DFT results

formula & symmetry & case & method & remark & result \\
\hline
tetragonal FeGa$_{5}$ & I4/mcm & - & DFT-PBEsol & - & density of states within about 0.4 eV of the Fermi level 0.599 states/eV per atom; spin polarisation near the Fermi level -23.15 %; largest spin moment on one atom 0.648 μB \\
tetragonal TaCoAl$_{2}$ & P4/mmm & neutral aluminum on the cobalt site ($\mathrm{Al_{Co}}$), cell size N$_{atoms}$ = 32 & r2SCAN+SOC & - & density of states within about 0.4 eV of the Fermi level 0.356 states/eV per atom; net spin moment of the cell 3.52 μB; largest spin moment on one atom 0.823 μB; largest orbital moment on one atom, in size 0.023 μB \\
orthorhombic TiMo$_{5}$PtAl & Pmm2 & - & r2SCAN+SOC & - & density of states within about 0.4 eV of the Fermi level 0.907 states/eV per atom \\
orthorhombic ordered CoAs$_{0.25}$Sb$_{0.75}$ & Pmm2 & - & r2SCAN+rVV10 & - & density of states within about 0.4 eV of the Fermi level 0.644 states/eV per atom \\
orthorhombic Pd$_{5}$Cu$_{2}$Sb & Fmmm & - & hybrid DFT (HSE06) & - & density of states within about 0.4 eV of the Fermi level 0.302 states/eV per atom \\
orthorhombic La$_{2}$Rh$_{4}$AgSn$_{3}$ & C222 & substitutional arsenic on the tin site ($\mathrm{As_{Sn}}$) (8-fold site), sublattice concentration 1/9 & rev-vdW-DF2 & - & density of states within about 0.4 eV of the Fermi level 0.626 states/eV per atom \\
A15 Nb$_{3}$Ir & - & substitutional hafnium on the iridium site ($\mathrm{Hf_{Ir}}$), sublattice concentration 1/8 & DFT-PBEsol & - & density of states within about 0.4 eV of the Fermi level 0.812 states/eV per atom \\
ScRhCu2 & P4/mmm & Mn substituting for Rh, 1 in 8 & DFT (r2SCAN) & - & density of states within about 0.4 eV of the Fermi level 0.271 states/eV per atom; spin polarisation near the Fermi level -16.46 %; net spin moment of the cell 2.199 μB; largest spin moment on one atom 3.341 μB \\
rhombohedral SrMgPdZn & R3m & - & HSE12s & - & density of states within about 0.4 eV of the Fermi level 0.440 states/eV per atom \\
trigonal Nb$_{3}$Si$_{5}$C$_{8}$ & P3m1 & substitutional nitrogen on the carbon site ($\mathrm{N_{C}}$) (site 4 of 8), dopant: N, 12.5% & MS0 & - & density of states within about 0.4 eV of the Fermi level 0.395 states/eV per atom \\
SrIrCuO5 & C2/c & neutral Ir vacancy, 32-atom cell & BEEF-vdW & doubtful: the cell, or its vacuum, may be too small for this result & density of states within about 0.4 eV of the Fermi level 0.703 states/eV per atom; spin polarisation near the Fermi level 7.00 %; net spin moment of the cell 1.116 μB; largest spin moment on one atom 0.397 μB \\
tetragonal Ti$_{3}$Mo$_{2}$Cu & P4/mmm & neutral titanium vacancy defect ($\mathrm{v_{Ti}}$) (next to 8 Mo and 6 Ti), cell size N$_{atoms}$ = 24 & DFT-PBEsol & - & density of states within about 0.4 eV of the Fermi level 1.154 states/eV per atom \\
orthorhombic Hf$_{2}$TaTiV$_{4}$Ge$_{4}$ & Amm2 & - & DFT (r2SCAN) & doubtful: the average over energy may be far from the value at the Fermi level itself, and can even change the other way & density of states within about 0.4 eV of the Fermi level 0.424 states/eV per atom \\
tetragonal Sc$_{3}$Pt$_{2}$Au & P4/mmm & neutral gold on the scandium site ($\mathrm{Au_{Sc}}$) (8-fold site), cell size N$_{atoms}$ = 24 & r2SCAN+SOC & - & density of states within about 0.4 eV of the Fermi level 0.502 states/eV per atom \\
cubic Mn$_{15}$FeAl$_{16}$ & Fm-3m & - & SOGGA11 & - & density of states within about 0.4 eV of the Fermi level 0.984 states/eV per atom; spin polarisation near the Fermi level -70.67 %; largest spin moment on one atom 2.067 μB \\
orthorhombic Mn$_{2}$Fe$_{2}$Co$_{3}$Ni$_{9}$ & Pmm2 & substitutional gold on the nickel site ($\mathrm{Au_{Ni}}$) (site 7 of 9), dopant: Au, 5.56% & DFT (r2SCAN) & - & density of states within about 0.4 eV of the Fermi level 0.538 states/eV per atom; spin polarisation near the Fermi level -45.87 %; net spin moment of the cell 49.05 μB; largest spin moment on one atom 3.644 μB \\
monoclinic PdNb$_{2}$S$_{6}$ & C2/m & substitutional chlorine on the sulfur site ($\mathrm{Cl_{S}}$) (site 1 of 3), dopant: Cl, 16.7% & TM & - & density of states within about 0.4 eV of the Fermi level 0.330 states/eV per atom \\
Ti7Al6 & R-3m & neutral Ti vacancy (16-fold site), 52-atom cell & hybrid DFT (HSE06) & - & density of states within about 0.4 eV of the Fermi level 0.469 states/eV per atom \\
tetragonal Ti$_{4}$Nb$_{3}$C$_{3}$N$_{4}$ & I4mm & - & LAK & - & density of states within about 0.4 eV of the Fermi level 0.385 states/eV per atom \\
monoclinic Y$_{2}$ZnSi & C2/m & - & DFT (LDA) & - & density of states within about 0.4 eV of the Fermi level 0.558 states/eV per atom \\
orthorhombic Fe$_{2}$CoPtB$_{2}$ & Fmm2 & - & DFT-PBEsol & - & density of states within about 0.4 eV of the Fermi level 0.838 states/eV per atom; spin polarisation near the Fermi level -40.17 %; largest spin moment on one atom 2.055 μB \\
rhombohedral LaYSeS & R3m & - & HSE12s & - & density of states within about 0.4 eV of the Fermi level 0.363 states/eV per atom \\
tetragonal MgLaYAg & P4mm & substitutional zinc on the magnesium site ($\mathrm{Zn_{Mg}}$), sublattice concentration 1/8 & DFT (r2SCAN) & - & density of states within about 0.4 eV of the Fermi level 0.919 states/eV per atom \\
CeCo4B4-type YRh$_{4}$B$_{4}$ & - & substitutional silver on the rhodium site ($\mathrm{Ag_{Rh}}$), dopant: Ag, 12.5% & DFT (LDA) & - & density of states within about 0.4 eV of the Fermi level 0.392 states/eV per atom \\
B19 TiPd & Pmma & Co substituting for Pd, 25% Co & DFT (r2SCAN) & - & density of states within about 0.4 eV of the Fermi level 1.051 states/eV per atom \\
orthorhombic MgRuSi$_{4}$ & Fmmm & - & DFT (r2SCAN) & - & density of states within about 0.4 eV of the Fermi level 0.143 states/eV per atom \\
Nb3Te & Pm-3n & In substituting for Nb, 1 in 24 & rev-vdW-DF2 & - & density of states within about 0.4 eV of the Fermi level 0.619 states/eV per atom \\
TiCo8 & I4/mmm & - & SOGGA & - & density of states within about 0.4 eV of the Fermi level 1.139 states/eV per atom; spin polarisation near the Fermi level -53.85 %; largest spin moment on one atom 1.388 μB \\
tetragonal Ag$_{6}$Cu & I4/mmm & neutral copper on the silver site ($\mathrm{Cu_{Ag}}$) (site 2 of 3), cell size N$_{atoms}$ = 35 & r2SCAN+D3(BJ) & - & density of states within about 0.4 eV of the Fermi level 0.260 states/eV per atom \\
LaCoRhPt3 & Imma & - & HSE12s & not the ground state & density of states within about 0.4 eV of the Fermi level 0.405 states/eV per atom; spin polarisation near the Fermi level -10.01 %; largest spin moment on one atom 2.674 μB; energy of mixing from LaRh2Pt3 and LaCo2Pt3 in the Cmmm structure -39.88 meV/atom \\
tetragonal Mg$_{4}$Y$_{5}$Ag & P4/mmm & neutral magnesium vacancy defect ($\mathrm{v_{Mg}}$) (8-fold site), cell size N$_{atoms}$ = 40 & DFT-PBEsol & - & density of states within about 0.4 eV of the Fermi level 1.057 states/eV per atom \\
monoclinic Y$_{3}$Fe$_{2}$Ge$_{7}$ & P2/m & neutral native iron interstitial ($\mathrm{Fe_{i}}$), cell size N$_{atoms}$ = 24 & hybrid DFT (HSE06) & - & density of states within about 0.4 eV of the Fermi level 0.321 states/eV per atom; spin polarisation near the Fermi level -21.28 %; net spin moment of the cell 9.815 μB; largest spin moment on one atom 2.360 μB \\